Calculated properties

Q: What does TASK give for a missing O atom near the SiO2-on-Si3N4 interface (at a depth of 0.2 Å in amorphous Si3N4 from interface 1) (remark: one site in one model; one charge is only metastable; the defect moves or rebonds away from this site; the same calculation in HSE06 missed its lab check)?
A: The transition level above valence band of amorphous Si3N4 (+1/0) is -1.13 eV.

Task: estimate the RPBE//rev-vdW-DF2 result for splitting of chemisorbed or physisorbed Al(C2H5)2Cl into Al(C2H5)Cl* + C2H5* on aluminum-terminated θ-CuAl2(001) (remark: this method puts whole depositions too far uphill).
Answer: reaction energy (each species adsorbed separately) -0.28 eV

Task: estimate the HSE result for tetragonal P42/nmc Hf0.5Zr0.5O2 with Al and W substituting 12.5% and 6.25% of the cations, respectively (cell and ions relaxed to zero stress, single Hf13Zr13Al4W2O64 SQS cell) (remark: not checked against measurements; the tetragonal cell is distorted, and is tetragonal only on average).
Answer: calculated band gap (counting any defect levels) 4.5 eV

Q: What does PBE0-D3(BJ)//ωB97X-D3(BJ) give for the reactant complex of the gas-phase reaction Si(CH3)3(NHSi(CH3)3) + Si(NH2)4 → Si(CH3)3(NHSi(NH2)3) + Si(CH3)3(NH2) (singlet; second reactant: a molecular model of an amino group; surface modeled: silicon nitride) (remark: not checked against measurements)?
A: The enthalpy at 298 K relative to the separated reactants is -30.8 kJ/mol.

Task: estimate the PBEsol on HSE06 geometries result for a Si vacancy (charge 0; 6.7 Å into the Si from the interface; nearest its centre are Si at 2.0 Å, Si at 2.0 Å and Si at 2.1 Å) in a stack of SiO2 on (110)-oriented Si (remark: atoms' shifts narrowly missed their lab check; one small model of the interface).
Answer: initial-state Si 2p binding-energy shift caused by the defect (mean over 3 atoms 3.8 Å from the defect's centre) -0.05 eV, initial-state Si 2p binding-energy shift caused by the defect (mean over 5 atoms 3.9 Å from the defect's centre) -0.08 eV and initial-state Si 2p binding-energy shift caused by the defect (one atom 4.3 Å from the defect's centre) -0.04 eV

Q: What does LAK give for F on O's site in a stack of orthorhombic Hf0.5Zr0.5O2 between TiN(111) electrodes with 5.6 more O per nm² (1.3 Å from the electrode's outer plane at interface 2, at a site bonded to 3 Ti + 1 Zr, 6.3×10¹³ per cm²) (remark: one site in one model; the oxide holds a little charge at the Fermi level; only its sign was checked against measurements)?
A: The shift of the electron barrier (positive if the effective work function rises) is -0.06 eV.

Q: What does r²SCAN with semicore states give for an O atom (bonded to 2 Ga at 1.76 to 1.79 Å) in low-density a-InGaZnO4 model with ρ = 5.24 g·cm⁻³ (defect-free quenched configuration #3) (remark: such values missed their lab check; a learned potential made the glass)?
A: The quadrupole coupling C_Q of ¹⁷O is -5.43 MHz.

Q: What does HSE06 on r²SCAN+rVV10 geometries give for wurtzite Al0.67Sc0.33N with Lu on 12.5% of the cation sites (stress-free, one quasi-random Al26Sc16Lu6N48 cell, lowest unconstrained path found for polarization reversal in 48 formula units) (remark: not checked against measurements)?
A: The switching barrier is 51.2 meV per formula unit.

Q: What does HSE06 on r²SCAN geometries give for an O atom (bonded to 2 Ga and 1 Zn at 1.83 to 1.94 Å) (the higher in coupling of 2 such) in amorphous In-Ga-Zn oxide (In:Ga:Zn = 3:1:2) (defect-free, quenched sample 4) (remark: such values missed their lab check; a learned potential made the glass)?
A: The quadrupole coupling C_Q of ¹⁷O is 5.83 MHz.

Task: estimate the r²SCAN+rVV10 result for layered hexagonal Al0.83Sc0.17N doped with 16.7 cat% In, held flat (cell and ions relaxed to zero stress, single Al32Sc8In8N48 SQS cell) (remark: not checked against measurements).
Answer: energy relative to the wurtzite phase 216.9 meV per formula unit

Q: What does r²SCAN give for H interstitial in an amorphous In-Zn mixed oxide (In:Zn = 1:2 by moles of metal) (Zn–H–Zn bridge in charge state -1, bonds of 1.65 and 1.81 Å, min. H···O separation 2.42 Å) (remark: a learned potential made the glass; this method's wavenumbers just missed their lab check)?
A: The highest harmonic wavenumber of H is 1462 cm-1 and the Bader charge of H is -0.44 e.

Q: What does RPBE//r²SCAN+rVV10 give for the etch step (*O)3Si(OCH3) + HCl(g) → (*O)3SiCl + CH3OH(g) (HCl replacing OCH3) on α-cristobalite SiO2(101) with 4.9 single silanols per nm² (1.63 nm² cell) (remark: not checked against measurements)?
A: The adsorption energy before reaction (negative if bound) is -0.12 eV, the reaction energy (from the separated reactants to the separated products) is 0.06 eV, the reaction energy (from the separated reactants to the adsorbed products, before desorption) is 0.22 eV and the desorption energy of the gaseous product is -0.16 eV.

Task: estimate the harmonic transition-state theory on r²SCAN+rVV10//rev-vdW-DF2 result for the reaction MoOCl* → MoCl* + O* on Mo(321) (remark: the same calculation in rev-vdW-DF2 missed its lab check on barriers).
Answer: log10 of the forward rate constant in s⁻¹ (200 °C) 7.1, log10 of the forward rate constant in s⁻¹ (300 °C) 8.2, log10 of the forward rate constant in s⁻¹ (400 °C) 8.9 and log10 of the backward rate constant in s⁻¹ (300 °C, per site at unit coverages) 6.0

Q: What does ωB97X-D3(BJ) give for gaseous Ti(OH)3⁻ (singlet, anion of: trihydroxotitanium)?
A: The Ti-O distance (center to ligand) is 1.890 Å, the smallest O-Ti-O angle is 119 degrees and the largest O-Ti-O angle is 120 degrees.

Task: estimate the ωB97M-V//r²SCAN+rVV10 result for O2 adsorbate on bixbyite Y2O3(111) bearing 3.1 bridging F per nm² from fluorination (0.52 intact molecules per nm²) (remark: not checked against measurements).
Answer: adsorption energy (negative if bound) -0.21 eV

Q: What does LDA give for monoclinic (P21/c) HfO2 with Ba on 3.12% of the cation sites and compensating vacancies on 1.56% of the O sites (clamped to the polar phase's (001) plane at -2% biaxial strain, in its own lowest orientation, one quasi-random Hf31BaO63 cell) (remark: not checked against measurements)?
A: The energy relative to the polar Pca21 film is -23.5 meV per formula unit.